DFT results

Mn on Si's site in diamond cubic Si (Fd-3m) (charge 0, spin 3/2, about C3v symmetry, nucleus: Si with 4 Si at 2.33 to 2.36 Å, 3.96 Å from the atom with the most spin, mean of 3 alike) was studied in r2SCAN on HSE06 geometries (remark: may be spin-contaminated), where its spin-up minus spin-down electron count in the atom's Voronoi cell equals 0.016 electrons. Within PBEsol on HSE06 geometries, Cl(C)–H(i) in 4H-SiC (4H polytype, charge +1, spin 1/2, on the quasi-cubic site of C, about C1 symmetry, nucleus: Si with 4 C at 1.88 to 1.89 Å, 4.88 Å from the atom with the most spin) is found to have a spin-up minus spin-down electron count in the atom's Voronoi cell of 0.009 electrons. F(O)–V(N) in sinoite (Si2N2O) (charge -1, spin 1/2, about C1 symmetry, nucleus: Si with 1 O at 1.63 Å and 3 N at 1.72 to 1.73 Å, 2.99 Å from the atom with the most spin) was studied in HSE, where its spin-up minus spin-down electron count in the atom's Voronoi cell equals 0.012 electrons, its atomic s spin population ρ_s (PAW sphere) equals 0.003 electrons, its p-orbital spin population in the atom's PAW sphere equals 0.005 electrons and its d-orbital spin population in the atom's PAW sphere equals 0.002 electrons. Ti(Hf)–V(O) in m-HfO2 (charge 0, spin 1, on the O site with 3 Hf at a mean 2.08 Å, about C1 symmetry, nucleus: Hf with 7 O at 2.06 to 2.26 Å, 3.33 Å from the atom with the most spin) was studied in HSE, where its spin-up minus spin-down electron count in the atom's Voronoi cell equals 0.007 electrons and its d-orbital spin population in the atom's PAW sphere equals 0.006 electrons.